Computed values

Compound; Case; Method; Remark; ν_anh (Morse estimate) [cm^-1]
Q³ α-cristobalite SiO2(101) surface (4.9 SiOH nm⁻²); "band of the O-H stretch of weakly hydrogen-bonded OH bonded to Si (the highest in wavenumber of 3 such; 2 modes per cell) at the reacting site after the step Hf-O-H* + ZrCl4 → Hf-O-ZrCl3* + HCl (earlier: HfCl4 binds at O-H and loses Cl as HCl, then H2O replaces the grafted group's Cl with OH, releasing HCl (three times)), 1.6 nm² cell"; r2SCAN+rVV10; "such values missed their lab check in r2SCAN+rVV10; the product may have lower forms; rough for a hydrogen-bonded group"; 3571